Calculated properties

[r2SCAN] Au2CdSnSeSTe2 in Cm: lowest optical phonon at the zone centre (negative if imaginary) = -33.47 cm⁻¹
[HSE06] ZnSi in R-3m (remark: doubtful: it relaxed to a cell whose proportions differ from the given one's by over 8%): lowest optical phonon at the zone centre (negative if imaginary) = 34.97 cm⁻¹
[r2SCAN] Ba3P2Se8 in R-3m, rhombohedral: lowest optical phonon at the zone centre (negative if imaginary) = -36.85 cm⁻¹
[PET-OMat-S (machine-learned potential)] YHfB4 in P6/mmm, hexagonal: lowest optical phonon at the zone centre (negative if imaginary) = 166.1 cm⁻¹
[r2SCAN] Sr2CdO3 in Imm2, orthorhombic: lowest optical phonon at the zone centre (negative if imaginary) = 34.71 cm⁻¹, mean electronic relative permittivity = 4.247, long-wavelength refractive index (mean over directions) = 2.061
[PBEsol] V2PdSi2 in Immm, on the lattice of Ti2PdSi2: lowest optical phonon at the zone centre (negative if imaginary) = 100.9 cm⁻¹
[PBEsol] Li3TaS4 in P-43m: lowest optical phonon at the zone centre (negative if imaginary) = 88.46 cm⁻¹, mean electronic relative permittivity = 3.046, long-wavelength refractive index (mean over directions) = 1.745, birefringence (extraordinary less ordinary index) = 0.000
[GFN1-xTB (tight binding)] BeSe in P42/mnm, tetragonal, +2% strain along [001], no Poisson relaxation: lowest optical phonon at the zone centre (negative if imaginary) = 58.02 cm⁻¹
[PET-OMat-S (machine-learned potential)] CaCuAl in P-62m, hexagonal: lowest optical phonon at the zone centre (negative if imaginary) = 89.54 cm⁻¹
[PET-OMat-S (machine-learned potential)] MgZn4Se3Te2 in R3m, rhombohedral: lowest optical phonon at the zone centre (negative if imaginary) = 31.25 cm⁻¹
[PET-OMAD-S (machine-learned potential)] Ba3S2Te in P-3m1, trigonal, constrained to the Pb3S2Te lattice: lowest optical phonon at the zone centre (negative if imaginary) = 91.25 cm⁻¹
[SevenNet-l3i5+D3(BJ) (machine-learned potential)] Hf2TiS4Se2 in P3m1, trigonal: lowest optical phonon at the zone centre (negative if imaginary) = 23.36 cm⁻¹
[HSE03] CaCu4In in F-43m, cubic: lowest optical phonon at the zone centre (negative if imaginary) = 99.76 cm⁻¹
[SG4] InGaAsSb in Pmm2, orthorhombic, -4.5% axial strain in the [100] direction: lowest optical phonon at the zone centre (negative if imaginary) = 23.15 cm⁻¹
[r2SCAN] YZr2N3 in I4/mmm, tetragonal: lowest optical phonon at the zone centre (negative if imaginary) = 177.0 cm⁻¹
[PBEsol] Na2LaScSeS3 in Pm, on the lattice of Na2YScSeS3: lowest optical phonon at the zone centre (negative if imaginary) = 70.86 cm⁻¹, mean electronic relative permittivity = 6.334, long-wavelength refractive index (mean over directions) = 2.517
[PET-OMat-S (machine-learned potential)] TaCoSi in F-43m, cubic: lowest optical phonon at the zone centre (negative if imaginary) = 254.3 cm⁻¹, mean lattice thermal conductivity at 300 K = 24.31 W/(m K), mean lattice thermal conductivity at 300 K with a single isotope of each element = 24.38 W/(m K)
[PET-OMAD-S+D3(BJ) (machine-learned potential)] Al3P2As in I-4m2, tetragonal: lowest optical phonon at the zone centre (negative if imaginary) = 93.32 cm⁻¹
[PBEsol] Fe2Sb2O7 in C2/m, monoclinic, constrained to the Fe2As2O7 lattice: lowest optical phonon at the zone centre (negative if imaginary) = -158.5 cm⁻¹
[PET-MAD-S 1.6 (machine-learned potential)] Pb4MgS5 in R-3m, rhombohedral, pressurized to 2 GPa: lowest optical phonon at the zone centre (negative if imaginary) = 35.26 cm⁻¹
[PBEsol] ordered Mg0.5Hg0.5Se in Pmn21, orthorhombic: lowest optical phonon at the zone centre (negative if imaginary) = 22.22 cm⁻¹
[PBEsol] Ba2CrTaSO5 in I4mm, tetragonal (remark: not the ground state): lowest optical phonon at the zone centre (negative if imaginary) = 41.75 cm⁻¹
[r2SCAN] HgAl2SeTe3 in P1, triclinic: lowest optical phonon at the zone centre (negative if imaginary) = 38.23 cm⁻¹
[PBEsol] Ti3Rh2CoAl3 in P-62m, hexagonal: lowest optical phonon at the zone centre (negative if imaginary) = 113.5 cm⁻¹